Simulation summary

1. amorphous GaZnO_x (Ga/Zn = 1/1), interstitial H (charge 0; as H on metal; nearest metals Zn at 1.7 Å, Zn at 2.0 Å, Ga at 3.0 Å, Ga at 3.1 Å and Ga at 3.1 Å): LAK on r2SCAN geometries (remark: not checked against measurements; a learned potential made the glass; this form is never the stable one in HSE06) standard deviation of the whole ESR pattern from In, Ga and H hyperfine splittings 13.6 mT, standard deviation of the whole ESR pattern from In, Ga and H hyperfine splittings (without the nucleus that adds most) 1.7 mT, participation ratio of the spin (as a share of a cell of about 160 atoms) 0.052
2. bare Cu(111), ordered monolayer of the thiol C7H8S (R-SH → RS* + ½ H2, R = benzyl), 4.55 molecules per nm², 2 per cell: BEEF-vdW on rev-vdW-DF2 geometries (remark: not checked against measurements; without the metal adatoms that real thiolates bind) reaction energy per molecule (from the uncoated surface and the gas, negative if favourable) -1.13 eV
3. thermal ALD of Ni2Si on Ni-terminated δ-Ni2Si(100) (axes b < a < c) from NiCp(NO), then SiH2Cl2, doses: 10 Pa for 2 s then 100 Pa for 10 s, with 5 s purges: a mean-field microkinetic model on optB88-vdW//rev-vdW-DF2 (worse than guessing on published processes) (remark: this model missed its lab check; the precursor already loosens a ligand as it lands; the model has no sink for the precursor's carbon, so any that stays limits growth; some by-products' volatility is assumed; self-limited growth, off the film's composition, with solid C favoured) net Ni growth per cycle (400 °C) 3.3 atoms/nm², net Si growth per cycle (400 °C) 6.5 atoms/nm²
4. layered hexagonal (held flat) Al0.83Sc0.17N with Y on 2.08% of the cation sites, stress-free, one quasi-random Al39Sc8YN48 cell: HSE06 on r2SCAN+rVV10 geometries (remark: not checked against measurements) energy relative to the wurtzite phase 143.5 meV per formula unit